{"formula": "HfS4Ti", "sg": "C2/m, #12", "case": "free carriers (electrons)", "xc": "r2SCAN+SOC", "remark": "The undoped crystal's own electrons and holes change the coefficient by 10 μV/K or more up to 10¹⁹ per cm³ at 600 K and up to 10²⁰ at 900 K, and the second set's often at heavier doping and lower temperature too. Those values, of which some even have their sign reversed, hang on the gap, and on giving electrons and holes the same relaxation time. r2SCAN usually makes a gap too narrow. HSE06 gives these bands a gap of 1.09 eV", "Seebeck coefficient (1e+18 cm⁻³ doping, 300 K) [μV/K]": -562, "Seebeck coefficient (1e+19 cm⁻³ doping, 300 K) [μV/K]": -368, "Seebeck coefficient (1e+20 cm⁻³ doping, 300 K) [μV/K]": -200, "Seebeck coefficient (1e+21 cm⁻³ doping, 300 K) [μV/K]": -80}
{"formula": "Cs2GeS4", "sg": "C2/m, #12", "case": "300 K", "xc": "r2SCAN+rVV10", "a-axis lattice thermal conductivity [W m-1 K-1]": 0.74, "b-axis lattice thermal conductivity [W m-1 K-1]": 0.78, "lattice thermal conductivity along [001] [W m-1 K-1]": 0.63}
{"formula": "AgScSn", "sg": "P-62m, #189", "case": "free holes", "xc": "HSE06+SOC", "maximum power factor per unit relaxation time (PF/τ) at 300 K [×10¹⁰ W/(m K² s)]": 3.4, "maximum power factor per unit relaxation time (PF/τ) at 600 K [×10¹⁰ W/(m K² s)]": 8.2, "maximum power factor per unit relaxation time (PF/τ) at 900 K [×10¹⁰ W/(m K² s)]": 14}
{"formula": "BiCaO3", "sg": "R3, #146", "xc": "r²SCAN", "C15 [GPa]": 8.1}
{"formula": "AlBMo MAB phase", "xc": "r2SCAN+SOC", "remark": "The undoped crystal's own electrons and holes change the coefficient by 10 μV/K or more up to 10²¹ per cm³ at 300 K, up to 10²¹ at 600 K and up to 10²¹ at 900 K, and the second set's often at heavier doping and lower temperature too. Those values, of which some even have their sign reversed, hang on the overlap, and on giving electrons and holes the same relaxation time. r2SCAN can close a real gap. HSE06 gives these bands no gap", "intrinsic Seebeck coefficient along the a axis at 300 K [μV/K]": -9, "intrinsic Seebeck coefficient along the a axis at 600 K [μV/K]": -10, "intrinsic Seebeck coefficient along the a axis at 900 K [μV/K]": -3, "S_b (undoped, 300 K) [μV/K]": -35, "S_b (undoped, 600 K) [μV/K]": -60, "S_b (undoped, 900 K) [μV/K]": -72}
{"formula": "CdSSeZn", "sg": "P3m1, #156", "case": "free holes", "xc": "r2SCAN+SOC", "Seebeck coefficient (1e+18 cm⁻³ doping, 300 K) [μV/K]": 473, "Seebeck coefficient (1e+19 cm⁻³ doping, 300 K) [μV/K]": 285, "Seebeck coefficient (1e+20 cm⁻³ doping, 300 K) [μV/K]": 144, "Seebeck coefficient (1e+21 cm⁻³ doping, 300 K) [μV/K]": 53}
{"formula": "beta-O3W", "sg": "Pbcn, #60", "case": "O 1s core electrons, reference: IrO2, in space group 136", "xc": "r²SCAN", "core-electron binding energy (CEBE) measured from the VB top [eV]": 528.18, "core-level shift [eV]": -1.82, "initial-state CLS [eV]": -2.98, "final-state screening contribution to the chemical shift [eV]": 1.16}
{"formula": "Gd2S3", "sg": "Pnma", "xc": "r2SCAN and PBEsol", "frequency of the highest polar LO mode [cm⁻¹]": 337}